First-principles data

| formula | space group | system | theory | remark | result |
|---|---|---|---|---|---|
| gas-phase protolysis MoCp2Cl2 + HCOOH → Mo(HCOO)CpCl2 + CpH | - | - | r²SCAN-D4//ωB97X-D3(BJ) | the same calculation in ωB97M-V missed its lab check on activation energies | TS enthalpy relative to isolated reactants (triplet surface, T = 298 K) 71.9 kJ/mol |
| IrAl(110)/SiO2(0001) coincidence interface (α-quartz, O-terminated), Ti on Al site | - | one solute atom per 1.27 nm², matched at 10:6 surface cells, rotated by 0°, SiO2 strained by 1.4% and -0.6% | PBEsol | not checked against measurements; an idealized interface, with no sites tried inside the SiO2; the partner has distorted | solute segregation energy to the energetically preferred site from a substitutional site in bulk IrAl (negative if bound) -1.04 eV |
| SiO2(101) (α-cristobalite, 4.9 single silanols/nm²) | - | band of the rock of CH3 bonded to Mo (mixed with the Mo-C stretch of CH3 bonded to Mo; the lower in wavenumber of 2 such; one mode per cell) at the reacting site after the step O-MoCl4* + AlMe3 → O-MoMeCl3* + AlMe2Cl (earlier: MoCl5 binds at O-H and loses Cl as HCl), 1.6 nm² cell | rev-vdW-DF2 | such values missed their lab check in r2SCAN+rVV10; the product may have lower forms | harmonic normal-mode frequency 616 1/cm |
| an extra Ir atom in amorphous SrTiO3 | - | Fermi level at mid-gap | HSE06 on r²SCAN geometries | not checked against measurements; a learned potential made the glass | ground-state charge state 1 e |
| reaction Hf(CH3O)(MeCp)2* → Hf(MeCp)2* + CH3O* on Hf/N-terminated HfN(100) | - | - | RPBE//rev-vdW-DF2 | this method puts whole depositions too far uphill | ΔE of reaction with adsorbates at infinite separation -0.18 eV |
| 2 × 1 H-covered (001) surface of cubic 3C-SiC | - | neutral Ga atom on Si's site, 1.52 nm² cell | rev-vdW-DF2//r²SCAN+rVV10 | r2SCAN+rVV10 missed its lab check; a carrier lies partly on the slab's underside | segregation energy from layer 9 to the surface layer, negative if favorable -0.64 eV; energy change on moving the atom from the ninth to the third layer, between dimer rows 0.13 eV; E(layer 3, under a dimer row) − E(layer 9) -0.04 eV; segregation energy, layer 9 → top layer, referenced to ½ H2 for the H released from that site, negative if favourable -0.89 eV |
| amorphous In-Ga-Zn oxide (In:Ga:Zn = 1:1:4) | - | O atom (bonded to 1 In, 1 Ga and 1 Zn; 2.89 Å from the defect) at an O vacancy (charge 0; the missing O was bonded to 1 In and 3 Zn; nearest metals Zn at 1.5 Å, Zn at 1.6 Å, Zn at 1.6 Å, In at 2.4 Å and Zn at 3.6 Å) | HSE06 on r²SCAN geometries | such values missed their lab check; a learned potential made the glass | oxygen-17 quadrupolar coupling C_Q 4.77 MHz |
| cubic BAs | - | Ni-for-B substitution (Ni(B)), in its lowest form at each charge | DD-r²SCAN | not checked against measurements | isotropic elastic dipole in charge state 0 (positive for lattice expansion) 9.4 eV |
| indium zinc oxide (amorphous, 1 In per 5 Zn) | - | O atom (neighbours Zn at 1.95 Å (which has 4 O), Zn at 1.96 Å (4 O), Zn at 1.96 Å (4 O), Zn at 2.01 Å (4 O)), defect-free, quenched sample 4, 1 eV broadening, energy scale calibrated to ZnO's measured peak | r²SCAN with half a core hole | such values missed their lab check; a learned potential made the glass | X-ray absorption onset E_onset at the O K edge (0.25 Mb criterion) 532.03 eV; intensity-weighted mean energy of the O K-edge absorption (528–548 eV) 538.87 eV; location of the 1st of 4 maxima in the O K-edge absorption cross-section 535.9 eV; E_peak (O K-edge XAS, 2nd of 4 peaks) 538.8 eV; energy of the 3rd of 4 absorption maxima at the oxygen K edge 542.7 eV; O K-edge XAS peak position (4th of 4 peaks) 546.0 eV |
| Sb-doped layered hexagonal AlN (4.17% of cation sites, layers held flat) | - | stress-free, one quasi-random Al46Sb2N48 cell | PBEsol | not checked against measurements | relative energy with respect to the wurtzite phase 231.4 meV per formula unit |
| bare Ir(111) | - | band of the rock of CH3 bonded to C (mixed with the twist of CH2 bonded to C and Ir; the lower in wavenumber of 2 such; 2 modes per cell) at the reacting site before the step Et* + H* → C2H6 (earlier: C2H6 dissociates at a bond to H), 1.0 nm² cell | r²SCAN+rVV10 | such values missed their lab check in r2SCAN+rVV10 | intensity-weighted average harmonic wavenumber 944 1/cm; vibrational wavenumber in the harmonic approximation with hydrogen exchanged for deuterium 702 1/cm |
| vacant O site near the interface of the HfO2/SiO2 stack on the (110) face of Si | - | 4.8 Å into the amorphous HfO2 from interface 2, the first interface of SiO2 with HfO2, total charge +1, reaction: H in the O vacancy → the vacancy + H on a nearby anion | r2SCAN | one path at one site in one model; not checked against measurements | forward activation energy 2.86 eV |
| N-on-O substitutional defect near the amorphous Al2O3/amorphous InGaZn4O7 heterointerface | - | 1.0 Å into the amorphous InGaZn4O7 from interface 1, at a site bonded to 1 Al + 2 Ga + 1 Zn | TASK | one site in one model; shallow levels aren't counted; includes a wider rearrangement of the stack | preferred charge state for a Fermi level at the valence band top of amorphous InGaZn4O7 3 e; defect charge state with the Fermi level at the conduction band edge of amorphous InGaZn4O7 -1 e |
| gaseous CoCp(chd)⁻ | - | doublet, anion of: (1,3-cyclohexadiene)(cyclopentadienyl)cobalt | ωB97X-D3(BJ) | - | minimum Co–C distance between central atom and ligand 1.996 Å; longest Co–C distance from the central atom to a ligand 2.253 Å; Cp-Co-chd angle 174 degrees |
| TS1 structure for attack of HF on In(OH)F(H2O)-OIn(OH)2(H2O) (a molecular model of In2O3) leading to In–O cleavage in water | - | 3 further explicit waters, etchant at 1 mol/L, a path on which the metal first binds the new group; at this point: In-F forms | B3LYP-D4/C-PCM | - | forming In–F bond distance 2.480 Å; angle between the forming bond and the leaving-group bond 79 ° |
| tetragonal P42/nmc HfO2 with Tb substituting 6.25% of the cation sites and charge-compensating vacancies on 1.56% of the O sites | - | stress-free, one quasi-random Hf30Tb2O63 cell | r2SCAN | not checked against measurements; the tetragonal cell has distorted in this method; 4f levels left out | computed band-gap energy (counting any defect levels) 4.8 eV |
| galena (PbS) | - | Cr interstitial (Cr(i)) | DD-RSH-CAM | a lower state may be missing; a further charge may be stable; this method missed its lab check | most positive stable charge state 2 e; lowest value of q among the stable charge states 0.00 e |
| AuAl2 | #225 | interstitial S (S(i)) diffusion, at rest S takes a site of Au and pushes that atom out | PBEsol on rescaled r²SCAN geometries | not checked against measurements; the lowest interstitial has a host atom off its site, which may take a high barrier to reach; in the undisturbed crystal it would dissolve less, bind to vacancies more strongly and perhaps move faster | Em (3D diffusion, without ZPE) 0.66 eV; energy barrier to diffusion in 3D with zero-point vibrational energy from r2SCAN 0.65 eV |
| intact Zn–O bond near the amorphous Al2O3/amorphous In3GaZn2O8 interface | - | 0.6 Å into the amorphous In3GaZn2O8 from interface 2, total charge 0, reaction: Zn-O + H2 → Zn-H + H-O | HISS | one path at one site in one model; may include a change elsewhere in the stack; the top is that of the reactants' approach, before the bond breaks; not checked against measurements | relative energy of the transition state (zero: separated neutral site and H2 gas molecule) 1.82 eV |
| amorphous In-Zn oxide (In:Zn = 1:2) | - | Zn atom (bonded to 4 O; 3.89 Å from the defect) at an O vacancy holding one H (charge -1; as H on metal; the missing O was bonded to 4 Zn; nearest metals Zn at 1.7 Å, Zn at 1.8 Å, Zn at 2.3 Å, Zn at 3.2 Å and Zn at 3.4 Å) | HSE06 on r²SCAN geometries | such values missed their lab check; a learned potential made the glass; it may ionize in a larger cell; metals trap two of the electrons, and in HSE06 such forms are almost never as stable as charge +1; includes a lasting rearrangement of the glass | zinc-67 quadrupolar coupling C_Q 10.7 MHz |
| amorphous In-Ga-Zn oxide (In:Ga:Zn = 1:4:1) | - | O atom (bonded to 3 Ga; 2.99 Å from the defect) at an O vacancy holding one H (charge +1; as H on metal; the missing O was bonded to 1 In and 3 Ga; nearest metals Ga at 1.9 Å, Ga at 2.1 Å, Ga at 2.5 Å, In at 2.5 Å and Ga at 3.2 Å) | HSE06 on r²SCAN geometries | such values missed their lab check; a learned potential made the glass | oxygen-17 quadrupolar coupling C_Q 5.25 MHz |
| the reactant complex of the gas-phase ligand exchange Al(CH3)2Cl + Al(N(CH3)2)3 → Al(N(CH3)2)(CH3)Cl + Al(N(CH3)2)2(CH3) | - | singlet | PBE0-D3(BJ)//ωB97X-D3(BJ) | not checked against measurements | relative enthalpy at 298 K (vs. separated reactants) -179.9 kJ/mol |
| unfunctionalized AlN(10-10) | - | ordered monolayer of the phosphonic acid C7H9O3P (R-PO(OH)2 → RPO3H* + H*, R = benzyl, H* on a surface anion) | rev-vdW-DF2 | not checked against measurements; a small difference, which magnifies errors; at one density or more, protons moved, so the layer isn't quite the equation's product | energy change per molecule added on taking the packing density from 2.59 to 3.24 per nm² (negative if energy is released) -6.5 eV |
| aqueous-phase hydrolysis of the Si-O linkage by water in the Si(OH)2F-OSiH3 cluster representing SiO2 | - | 2 further explicit waters, in pure water, associative path | r²SCAN-D4/SMD//B3LYP-D4 | this method missed its lab check | free energy of the pre-reaction complex with respect to the isolated reactants at 25 °C 2.5 kJ/mol; ΔG of TS1 for Si-O bond formation at 25 °C with respect to the separate reactants 34.9 kJ/mol; relative free energy ΔG of the adduct IM1 at 25 °C (separated reactants taken as zero) 29.0 kJ/mol; second-intermediate free energy referenced to the free reactants (adduct, 25 °C) 49.0 kJ/mol; G_rel of the 3rd intermediate (adduct, T = 25 °C, zero at isolated reactants) 43.2 kJ/mol; free energy of the Si–O bond-breaking transition state TS4 relative to the isolated reactants at 25 °C 46.0 kJ/mol |